Relaxed structures from a DFT study of a regular O atom near the interface of SiO2 on 4H-SiC(1-100)

They can include metastable forms and reference structures, such as a clean host or a free molecule. Learned potentials proposed many of the starting structures, and made any amorphous part.

A reaction's end (C80H5O69Si112, charge +1), relaxed in r2SCAN:
266
Lattice="12.3112 0 0 0 10.0772 0 -0.1149 0.7693 25.09" pbc="T T T"
C 4.631 7.285 0.081
Si 7.645 5.165 0.183
C 7.781 7.071 0.189
C 1.488 7.176 0.213
H 3.026 10.033 0.171
Si 4.526 5.044 0.261
Si 10.754 5.14 0.345
Si 1.469 5.284 0.303
C 10.75 7.033 0.362
Si 6.218 7.791 1.034
Si 3.013 2.735 1.138
C 9.159 4.541 1.131
C 6.102 4.572 1.085
Si 3.022 7.755 1.111
C 6.174 9.67 1.134
Si 12.293 2.647 1.164
Si 6.122 2.682 1.18
Si 9.195 2.697 1.232
C -0.006 4.534 1.175
C 3.015 4.649 1.208
Si 9.229 7.76 1.197
Si 12.279 7.759 1.181
C 3.05 9.619 1.189
C 12.237 9.636 1.187
C 9.197 9.655 1.173
Si 1.496 0.182 2.048
Si 4.599 0.196 2.024
C 1.523 2.073 2.041
C 4.557 2.095 2.007
Si 7.677 0.19 2.093
Si 10.728 0.186 2.099
C 7.649 2.086 2.086
C 10.748 2.08 2.077
C 6.152 7.126 2.829
Si 6.121 5.229 2.906
Si 9.189 5.215 2.922
C 3.064 7.131 2.892
C 9.214 7.11 2.944
C 12.292 7.101 2.937
Si 3.045 5.244 2.974
Si 12.286 5.201 2.954
Si 1.514 2.702 3.83
Si 4.575 2.706 3.813
Si 7.661 2.707 3.848
Si 10.746 2.703 3.844
C 1.512 4.593 3.846
C 4.591 4.601 3.81
C 7.652 4.597 3.808
C 10.733 4.591 3.818
Si 1.517 7.745 3.824
Si 7.672 7.74 3.812
Si 10.753 7.733 3.841
Si 4.608 7.755 3.778
C 1.505 9.631 3.821
C 4.6 9.64 3.799
C 7.671 9.625 3.843
C 10.74 9.621 3.852
Si 3.051 0.183 4.705
Si 6.129 0.187 4.714
Si 9.209 0.183 4.74
Si 12.283 0.183 4.729
C 3.048 2.079 4.703
C 6.117 2.081 4.695
C 9.207 2.081 4.724
C 12.285 2.08 4.715
Si 1.507 5.225 5.627
Si 4.591 5.228 5.596
Si 7.664 5.228 5.598
Si 10.74 5.226 5.605
C 1.518 7.119 5.601
C 4.601 7.124 5.562
C 7.669 7.12 5.584
C 10.75 7.116 5.608
Si 3.045 2.705 6.483
Si 6.126 2.705 6.472
Si 9.212 2.707 6.504
Si 12.278 2.707 6.495
C 3.055 4.596 6.498
C 6.123 4.593 6.468
C 9.208 4.596 6.486
C 12.27 4.596 6.501
Si -0.027 7.743 6.507
Si 3.062 7.743 6.485
Si 6.136 7.747 6.476
Si 9.21 7.745 6.495
C -0.028 9.63 6.499
C 3.05 9.631 6.478
C 6.133 9.633 6.48
C 9.214 9.632 6.504
C 4.59 2.078 7.333
C 1.499 2.08 7.363
C 7.666 2.081 7.359
C 10.752 2.089 7.402
Si 1.509 10.263 7.382
Si 4.591 10.26 7.362
Si 7.673 10.264 7.38
Si 10.753 10.267 7.404
Si 6.124 5.226 8.244
C 6.145 7.118 8.243
Si 3.056 5.224 8.291
Si 9.211 5.23 8.273
Si 12.264 5.227 8.291
C -0.035 7.12 8.288
C 3.064 7.118 8.268
C 9.212 7.123 8.268
Si 1.489 2.699 9.139
Si 4.595 2.706 9.092
Si 7.665 2.709 9.133
C 7.658 4.596 9.103
Si 4.623 7.733 9.148
C 4.598 9.617 9.125
C 7.681 9.634 9.148
Si 10.754 2.715 9.198
C 1.491 4.589 9.155
C 4.61 4.595 9.172
C 10.729 4.607 9.216
Si 1.516 7.744 9.16
Si 7.677 7.75 9.157
Si 10.733 7.75 9.19
C 1.504 9.631 9.158
C 10.758 9.639 9.179
C 3.054 2.049 9.921
C 6.111 2.071 9.966
C 9.198 2.081 10.028
Si 3.062 10.228 10.017
Si 6.13 10.265 10.003
C -0.013 2.1 10.116
Si -0.021 10.273 10.092
Si 9.218 10.275 10.055
Si 1.486 5.237 10.928
Si 7.649 5.237 10.854
C 1.521 7.128 10.935
C 4.665 7.114 10.932
C 7.682 7.135 10.939
Si 4.65 5.221 10.991
Si 10.721 5.26 11.028
C 10.714 7.152 10.997
Si 3.038 2.701 11.622
Si 6.069 2.677 11.723
Si 9.211 2.687 11.805
C 3.036 4.589 11.752
C 9.124 4.563 11.781
Si 3.112 7.699 11.783
Si -0.027 7.767 11.816
Si 6.175 7.802 11.837
C 3.076 9.57 11.799
C 6.139 9.676 11.768
C 9.222 9.695 11.843
Si -0.013 2.757 11.939
C 6.209 4.551 11.864
C -0.043 4.652 11.935
Si 9.177 7.818 11.882
C -0.018 9.629 11.887
C 4.517 2.09 12.598
C 7.605 2.117 12.639
C 1.613 2.05 12.658
C 10.736 2.089 12.725
Si 1.569 10.223 12.696
Si 4.593 10.276 12.661
Si 7.65 10.329 12.682
Si 10.763 10.293 12.799
O 8.701 4.945 13.153
O 3.284 6.928 13.237
O 12.244 7.109 13.319
Si 7.158 4.449 13.532
Si 2.992 5.336 13.462
O 6.382 7.491 13.464
O 8.974 7.56 13.513
Si 0.083 5.511 13.624
H 10.665 2.479 13.75
O 7.309 2.836 13.892
O 2.125 2.522 13.959
Si 3.77 2.774 14.134
H 4.627 9.817 14.065
O 1.564 5.248 14.204
O 1.722 9.715 14.225
O 7.609 9.717 14.195
O 4.009 4.402 14.332
Si 7.654 8.087 14.341
O 10.822 9.826 14.369
O 11.377 5.095 14.805
O 6.656 5.127 14.874
O 4.209 2.075 15.497
Si 1.758 9.001 15.671
O 2.791 7.743 15.751
O 7.645 7.809 15.935
Si 11.185 9.413 15.899
O 0.234 8.524 15.973
Si 11.328 4.696 16.371
Si 6.112 5.167 16.391
O 11.006 3.11 16.464
O 5.08 6.418 16.456
O 9.952 8.673 16.605
O 11.503 0.622 16.807
Si 3.992 7.533 16.832
O 2.279 10.105 16.754
Si 4.2 2.843 16.923
O 5.487 3.791 16.97
O 2.952 3.862 17.084
O 0.447 4.94 17.137
O 10.124 5.479 17.093
O 4.625 9.034 17.103
Si 8.5 8.36 17.237
O 7.418 5.277 17.289
Si 11.687 2.043 17.471
O 0.928 2.43 17.715
Si 3.587 10.16 17.722
Si 1.53 3.931 17.824
O 4.171 1.581 17.947
O 7.773 9.659 17.945
Si 8.8 5.555 18.02
O 3.269 7.102 18.226
O 8.666 7.163 18.358
O 11.023 2.157 18.937
O 8.909 4.394 19.17
O 3.184 9.602 19.197
O 1.812 4.337 19.367
Si 8.023 10.235 19.471
Si 3.333 8.024 19.554
O 9.592 9.811 19.607
O 7.893 1.812 19.768
O 4.804 7.792 20.183
Si 8.563 3.269 20.314
O 11.691 8.163 20.341
Si 11.271 2.17 20.535
O 2.088 7.61 20.475
O 7.017 9.35 20.453
Si 10.671 9.385 20.727
Si 1.202 4.335 20.856
O 11.532 0.649 21.049
O 0.197 3.083 21.023
O 9.897 2.801 21.115
O 0.394 5.735 21.064
Si 0.608 7.343 21.052
Si 6.113 8.122 21.059
O 6.909 6.726 21.3
O 7.766 4.201 21.431
O 2.44 4.127 21.936
O 9.672 8.979 21.929
Si 7.791 5.66 22.163
O 9.238 6.423 22.357
O 5.492 8.496 22.522
O 0.624 7.893 22.566
Si 9.383 7.896 23.054
O 2.914 9.047 23.094
Si 2.722 4.457 23.484
Si 4.45 9.162 23.521
Si 1.38 8.81 23.626
O 7.295 5.474 23.718
O 0.754 10.319 23.678
O 4.928 10.692 23.707
O 7.646 0.917 23.846
O 4.11 5.34 23.802
O 10.491 0.875 23.882
O 1.474 5.413 23.899
O 8.005 8.249 23.896
H 10.699 5.487 24.027
O 10.658 8.13 24.037
H 4.619 7.34 24.317
Si 11.973 1.047 24.563
Si 6.193 1.187 24.552
Si 9.073 1.212 24.596
O 2.836 3.226 24.576
O -0.096 2.663 24.769
O 6.003 2.789 24.763
O 9.079 2.832 24.819

A reaction's end (C80H5O69Si112, charge +1), relaxed in r2SCAN:
266
Lattice="12.3112 0 0 0 10.0772 0 -0.1149 0.7693 25.09" pbc="T T T"
Si 7.711 5.203 0.159
Si 4.423 5.377 0.153
C 7.779 7.092 0.194
C 1.494 7.193 0.232
C 4.601 7.232 0.15
H 3.038 10.044 0.173
Si 10.77 5.154 0.343
Si 1.463 5.304 0.312
C 10.753 7.044 0.368
C 6.095 4.542 0.938
Si 6.174 7.779 1.045
Si 3.035 2.79 1.117
C 9.175 4.546 1.128
Si 3.042 7.788 1.135
Si 6.127 2.593 1.205
Si -0.006 2.658 1.159
Si 9.206 2.698 1.224
C -0.006 4.543 1.181
C 3.03 4.691 1.188
Si 9.232 7.771 1.198
Si 12.287 7.772 1.185
C 3.045 9.648 1.197
C 12.243 9.649 1.19
C 6.177 9.657 1.16
C 9.205 9.66 1.175
Si 1.501 0.207 2.046
Si 4.594 0.194 2.03
C 1.541 2.1 2.029
C 4.554 2.1 2.018
Si 7.684 0.173 2.096
Si 10.735 0.192 2.098
C 7.664 2.074 2.089
C 10.754 2.087 2.073
C 6.151 7.1 2.833
Si 6.1 5.224 2.921
Si 9.194 5.22 2.915
C 3.053 7.148 2.916
C 9.214 7.112 2.944
C 12.29 7.109 2.942
Si 12.284 5.209 2.955
Si 3.034 5.263 2.954
Si 1.517 2.712 3.821
Si 4.571 2.701 3.816
Si 7.662 2.696 3.848
Si 10.748 2.707 3.84
C 1.513 4.602 3.844
C 4.583 4.596 3.792
C 7.641 4.588 3.777
C 10.729 4.594 3.818
Si 7.675 7.731 3.814
Si 10.754 7.738 3.842
Si 1.511 7.755 3.832
Si 4.598 7.753 3.787
C 1.503 9.643 3.821
C 4.601 9.638 3.804
C 7.671 9.617 3.847
C 10.74 9.626 3.853
Si 3.049 0.184 4.707
Si 6.128 0.182 4.716
Si 9.21 0.179 4.742
Si 12.283 0.189 4.73
C 3.046 2.082 4.704
C 6.117 2.079 4.695
C 9.207 2.079 4.722
C 12.286 2.087 4.711
Si 1.504 5.231 5.624
Si 4.589 5.23 5.593
Si 7.657 5.228 5.591
Si 10.738 5.229 5.603
C 1.512 7.125 5.608
C 4.6 7.124 5.567
C 7.668 7.116 5.585
C 10.747 7.119 5.609
Si 3.042 2.705 6.482
Si 6.125 2.702 6.472
Si 9.211 2.705 6.502
Si 12.277 2.71 6.492
C 3.053 4.597 6.492
C 6.12 4.591 6.462
C 9.201 4.595 6.477
C 12.268 4.599 6.499
Si -0.031 7.746 6.511
Si 3.058 7.744 6.489
Si 6.134 7.746 6.479
Si 9.209 7.745 6.497
C -0.03 9.634 6.499
C 3.048 9.632 6.481
C 6.132 9.632 6.482
C 9.213 9.632 6.506
C 4.588 2.079 7.332
C 1.497 2.082 7.362
C 7.665 2.08 7.358
C 10.751 2.09 7.4
Si 1.506 10.264 7.384
Si 4.589 10.26 7.364
Si 7.672 10.264 7.381
Si 10.751 10.268 7.405
Si 6.122 5.226 8.242
C 6.144 7.117 8.244
Si 3.054 5.225 8.289
Si 9.206 5.23 8.269
Si 12.261 5.229 8.29
C -0.038 7.121 8.29
C 3.062 7.119 8.27
C 9.21 7.123 8.268
Si 1.487 2.7 9.138
Si 4.593 2.705 9.091
Si 7.663 2.708 9.134
C 7.654 4.596 9.1
Si 4.622 7.734 9.15
C 4.596 9.617 9.126
C 7.679 9.634 9.149
Si 10.751 2.716 9.196
C 1.49 4.59 9.152
C 4.607 4.595 9.169
C 10.726 4.607 9.212
Si 1.513 7.746 9.161
Si 7.675 7.75 9.159
Si 10.73 7.751 9.192
C 1.502 9.632 9.159
C 10.756 9.639 9.18
C 3.052 2.049 9.92
C 6.109 2.072 9.966
C 9.196 2.081 10.028
Si 3.06 10.229 10.018
Si 6.128 10.265 10.005
C -0.016 2.1 10.114
Si -0.024 10.273 10.094
Si 9.216 10.275 10.057
Si 1.484 5.238 10.926
Si 7.646 5.237 10.853
C 1.518 7.128 10.935
C 4.663 7.115 10.933
C 7.68 7.135 10.94
Si 4.647 5.221 10.991
Si 10.718 5.26 11.026
C 10.711 7.153 10.998
Si 3.036 2.701 11.622
Si 6.066 2.677 11.724
Si 9.209 2.687 11.805
C 3.034 4.589 11.75
C 9.121 4.563 11.78
Si 3.11 7.699 11.783
Si -0.03 7.767 11.816
Si 6.173 7.803 11.839
C 3.073 9.57 11.8
C 6.137 9.676 11.769
C 9.22 9.695 11.844
Si -0.015 2.757 11.938
C 6.206 4.551 11.862
C -0.045 4.652 11.931
Si 9.175 7.818 11.884
C -0.02 9.629 11.887
C 4.515 2.09 12.597
C 7.603 2.117 12.639
C 1.611 2.05 12.657
C 10.734 2.089 12.724
Si 1.567 10.223 12.698
Si 4.591 10.277 12.662
Si 7.647 10.329 12.684
Si 10.761 10.293 12.8
O 8.697 4.947 13.15
O 3.282 6.927 13.236
O 12.241 7.109 13.317
Si 7.154 4.451 13.532
Si 2.99 5.335 13.461
O 6.38 7.492 13.465
O 8.971 7.561 13.514
Si 0.079 5.511 13.621
H 10.665 2.479 13.75
O 7.306 2.837 13.891
O 2.123 2.523 13.957
Si 3.767 2.773 14.135
H 4.625 9.817 14.066
O 1.561 5.246 14.2
O 1.72 9.712 14.226
O 7.607 9.717 14.197
O 4.007 4.402 14.33
Si 7.651 8.087 14.344
O 10.819 9.825 14.369
O 11.372 5.093 14.798
O 6.651 5.128 14.873
O 4.207 2.072 15.495
O 2.788 7.738 15.748
Si 1.754 8.996 15.672
O 7.643 7.807 15.937
Si 11.183 9.409 15.899
O 0.23 8.516 15.968
O 11.013 3.101 16.45
Si 11.327 4.689 16.364
Si 6.108 5.164 16.392
O 5.074 6.413 16.459
O 9.947 8.675 16.606
O 11.511 0.617 16.806
Si 3.986 7.529 16.835
O 2.274 10.099 16.756
Si 4.198 2.84 16.923
O 5.488 3.785 16.966
O 2.955 3.865 17.078
O 0.446 4.938 17.125
O 10.12 5.465 17.088
O 4.62 9.03 17.1
Si 8.498 8.352 17.243
O 7.416 5.273 17.286
Si 11.695 2.041 17.464
O 0.934 2.43 17.707
Si 3.582 10.155 17.724
Si 1.532 3.935 17.818
O 4.165 1.577 17.944
Si 8.8 5.543 18.018
O 7.766 9.643 17.96
O 3.256 7.102 18.226
O 8.672 7.152 18.357
O 11.029 2.16 18.928
O 8.906 4.378 19.163
O 3.182 9.598 19.198
O 1.809 4.347 19.358
Si 8.02 10.217 19.487
Si 3.335 8.02 19.559
O 9.595 9.805 19.607
O 7.893 1.797 19.778
O 4.817 7.785 20.159
Si 8.572 3.252 20.311
O 11.697 8.166 20.338
Si 11.286 2.17 20.525
O 2.093 7.608 20.485
O 7.021 9.332 20.476
Si 10.682 9.391 20.723
Si 1.201 4.349 20.849
O 11.552 0.65 21.035
O 0.205 3.089 21.015
O 9.909 2.789 21.108
O 0.384 5.743 21.057
Si 0.61 7.349 21.059
Si 6.118 8.083 21.058
O 6.947 6.692 21.239
O 7.795 4.187 21.438
O 2.435 4.16 21.93
O 9.688 9.005 21.937
Si 7.828 5.661 22.133
O 9.262 6.445 22.344
O 5.507 8.352 22.536
O 0.611 7.899 22.573
Si 9.394 7.915 23.052
O 2.933 8.972 23.106
Si 2.72 4.517 23.473
Si 1.399 8.8 23.631
Si 4.471 8.952 23.588
O 4.058 5.471 23.749
O 7.346 5.482 23.702
O 0.777 10.318 23.683
O 4.96 10.515 23.735
O 7.652 0.9 23.854
O 10.502 0.885 23.887
O 1.436 5.417 23.911
O 8.013 8.259 23.896
H 10.706 5.501 24.025
O 10.662 8.145 24.045
Si 6.182 1.106 24.548
Si 11.991 1.05 24.56
Si 9.078 1.211 24.593
O 2.886 3.282 24.558
O -0.082 2.669 24.767
O 5.979 2.72 24.776
O 9.072 2.834 24.813
H 5.764 4.857 25.019

A reaction's end (C80H5O69Si112, charge +1), relaxed in r2SCAN:
266
Lattice="12.3112 0 0 0 10.0772 0 -0.1149 0.7693 25.09" pbc="T T T"
Si 7.628 5.178 0.176
C 7.766 7.079 0.201
C 1.499 7.194 0.238
C 4.612 7.196 0.158
H 3.044 10.033 0.172
Si 10.766 5.153 0.337
Si 1.496 5.317 0.322
Si 4.562 5.322 0.3
C 10.751 7.044 0.37
C 9.161 4.548 1.105
C 6.094 4.577 1.068
Si 3.054 7.779 1.14
Si 6.181 7.785 1.065
Si 6.109 2.684 1.153
Si 9.196 2.703 1.219
Si 12.305 2.655 1.158
Si 3.037 2.772 1.152
C 0.011 4.543 1.16
C 3.051 4.674 1.175
Si 9.224 7.766 1.201
Si 12.286 7.772 1.187
C 3.054 9.641 1.198
C 12.244 9.649 1.189
C 6.175 9.666 1.157
C 9.201 9.66 1.173
Si 1.505 0.198 2.048
Si 4.602 0.205 2.032
C 1.536 2.093 2.034
C 4.563 2.105 2.011
Si 7.678 0.194 2.093
Si 10.732 0.193 2.096
C 7.646 2.092 2.066
C 10.753 2.09 2.066
Si 6.129 5.227 2.904
Si 9.191 5.221 2.91
Si 12.293 5.21 2.947
C 3.062 7.143 2.917
C 6.158 7.124 2.856
C 9.215 7.115 2.946
C 12.294 7.109 2.94
Si 3.056 5.258 2.965
Si 1.52 2.711 3.827
Si 4.581 2.714 3.814
Si 7.663 2.71 3.835
Si 10.75 2.709 3.835
C 1.521 4.601 3.837
C 4.596 4.606 3.809
C 7.66 4.598 3.802
C 10.737 4.597 3.806
Si 7.676 7.744 3.82
Si 10.755 7.739 3.841
Si 1.518 7.754 3.832
Si 4.611 7.76 3.793
C 1.508 9.641 3.822
C 4.603 9.646 3.806
C 7.677 9.631 3.845
C 10.744 9.628 3.85
Si 3.054 0.189 4.707
Si 6.133 0.192 4.716
Si 9.213 0.188 4.739
Si 12.286 0.19 4.728
C 3.052 2.086 4.703
C 6.122 2.086 4.693
C 9.21 2.085 4.716
C 12.288 2.088 4.71
Si 1.512 5.233 5.623
Si 4.595 5.233 5.596
Si 7.669 5.232 5.595
Si 10.743 5.231 5.598
C 1.517 7.126 5.608
C 4.604 7.129 5.574
C 7.674 7.124 5.59
C 10.752 7.122 5.608
Si -0.031 2.712 6.491
Si 3.047 2.71 6.482
Si 6.131 2.709 6.469
Si 9.215 2.711 6.498
C 3.057 4.601 6.497
C 6.128 4.597 6.466
C 9.212 4.6 6.482
C 12.274 4.601 6.495
Si -0.026 7.748 6.509
Si 3.063 7.748 6.49
Si 9.214 7.749 6.497
Si 6.139 7.751 6.481
C -0.026 9.636 6.498
C 3.052 9.636 6.481
C 6.137 9.637 6.483
C 9.218 9.637 6.505
C 4.593 2.083 7.331
C 1.501 2.085 7.362
C 7.67 2.085 7.357
C 10.755 2.093 7.399
Si 1.51 10.267 7.383
Si 4.594 10.264 7.363
Si 7.677 10.268 7.379
Si 10.755 10.271 7.403
Si 6.127 5.229 8.242
C 6.148 7.121 8.246
Si 3.057 5.228 8.29
Si 9.213 5.233 8.27
Si 12.265 5.231 8.288
C -0.034 7.124 8.29
C 3.065 7.122 8.272
C 9.215 7.126 8.27
Si 1.49 2.702 9.137
Si 4.597 2.709 9.09
Si 7.668 2.712 9.131
C 7.66 4.599 9.101
Si 4.625 7.736 9.15
C 4.599 9.62 9.127
C 7.684 9.638 9.149
Si 10.755 2.718 9.195
C 1.492 4.593 9.154
C 4.611 4.598 9.171
C 10.732 4.61 9.214
Si 1.517 7.748 9.161
Si 7.679 7.753 9.158
Si 10.734 7.753 9.191
C 1.505 9.634 9.159
C 10.759 9.642 9.18
C 3.055 2.051 9.919
C 6.114 2.074 9.965
C 9.2 2.084 10.028
Si 3.063 10.231 10.017
Si 6.132 10.267 10.003
C -0.012 2.103 10.115
Si -0.021 10.275 10.092
Si 9.219 10.277 10.055
Si 1.486 5.239 10.926
Si 7.65 5.239 10.853
C 1.521 7.13 10.937
C 4.666 7.116 10.934
C 7.683 7.137 10.941
Si 4.65 5.223 10.991
Si 10.721 5.262 11.027
C 10.715 7.155 10.998
Si 3.038 2.702 11.62
Si 6.07 2.679 11.722
Si 9.212 2.689 11.804
C 3.036 4.59 11.752
C 9.124 4.565 11.782
Si 3.112 7.7 11.784
Si -0.027 7.768 11.817
Si 6.175 7.804 11.837
C 3.075 9.571 11.801
C 6.14 9.677 11.769
C 9.222 9.697 11.844
Si -0.013 2.758 11.937
C 6.209 4.553 11.864
C -0.043 4.654 11.935
Si 9.178 7.82 11.883
C -0.018 9.63 11.887
C 4.518 2.091 12.597
C 7.606 2.118 12.639
C 1.613 2.052 12.656
C 10.737 2.09 12.725
Si 1.569 10.225 12.695
Si 4.593 10.278 12.661
Si 7.65 10.33 12.683
Si 10.762 10.294 12.798
O 8.7 4.947 13.154
O 3.282 6.927 13.238
O 12.243 7.11 13.32
Si 7.157 4.45 13.531
Si 2.99 5.335 13.462
O 6.381 7.491 13.465
O 8.974 7.562 13.515
Si 0.081 5.512 13.623
H 10.666 2.481 13.75
O 7.309 2.837 13.892
O 2.125 2.523 13.957
Si 3.769 2.773 14.132
H 4.628 9.819 14.065
O 1.561 5.247 14.205
O 1.717 9.718 14.227
O 7.609 9.717 14.197
O 4.006 4.402 14.334
Si 7.653 8.087 14.341
O 10.816 9.824 14.369
O 11.372 5.098 14.804
O 6.652 5.124 14.875
O 4.205 2.069 15.494
O 2.784 7.74 15.746
Si 1.75 8.998 15.669
O 7.641 7.805 15.936
Si 11.178 9.406 15.896
O 0.226 8.515 15.968
Si 11.32 4.688 16.366
Si 6.102 5.161 16.39
O 11.007 3.1 16.453
O 5.069 6.411 16.459
O 9.945 8.673 16.611
O 11.506 0.613 16.805
Si 3.981 7.527 16.83
O 2.268 10.097 16.758
Si 4.193 2.835 16.92
O 5.478 3.786 16.971
O 2.944 3.854 17.08
O 0.438 4.935 17.133
O 10.113 5.455 17.101
O 4.615 9.026 17.106
Si 8.494 8.35 17.24
O 7.406 5.27 17.294
Si 11.681 2.035 17.467
O 0.918 2.427 17.727
Si 3.577 10.152 17.725
Si 1.522 3.928 17.816
O 4.16 1.574 17.946
Si 8.788 5.542 18.025
O 7.757 9.639 17.96
O 3.247 7.098 18.221
O 8.665 7.151 18.359
O 11.004 2.144 18.928
O 8.884 4.383 19.182
O 3.175 9.594 19.201
O 1.806 4.344 19.359
Si 8.007 10.21 19.488
Si 3.325 8.014 19.553
O 9.581 9.795 19.613
O 7.877 1.791 19.783
O 4.804 7.769 20.159
Si 8.551 3.247 20.32
O 11.688 8.148 20.349
Si 11.258 2.151 20.525
O 2.086 7.593 20.482
O 7.003 9.325 20.475
Si 10.663 9.368 20.729
Si 1.179 4.328 20.836
O 0.184 3.074 21.005
O 11.526 10.712 21.043
O 9.891 2.784 21.113
O 0.394 5.729 21.087
Si 0.608 7.343 21.072
Si 6.108 8.074 21.054
O 6.935 6.676 21.222
O 7.765 4.172 21.457
O 2.424 4.089 21.926
O 9.661 8.96 21.926
Si 7.793 5.651 22.151
O 9.223 6.409 22.411
O 5.493 8.308 22.538
O 0.617 7.897 22.581
Si 9.369 7.904 23.075
O 2.943 8.959 23.115
H 5.016 5.027 23.337
Si 2.664 4.403 23.471
Si 1.407 8.799 23.64
Si 4.481 8.932 23.605
O 4.174 5.325 23.732
O 7.19 5.492 23.688
O 0.782 10.316 23.682
O 4.974 10.494 23.731
O 7.648 0.917 23.855
O 10.503 0.883 23.884
O 1.556 5.479 23.89
O 7.991 8.265 23.904
H 10.729 5.505 24.018
O 10.65 8.145 24.044
Si 11.991 1.046 24.56
Si 6.177 1.124 24.553
Si 9.078 1.214 24.595
O 2.861 3.234 24.573
O 5.945 2.742 24.741
O -0.07 2.668 24.759
O 9.083 2.838 24.805
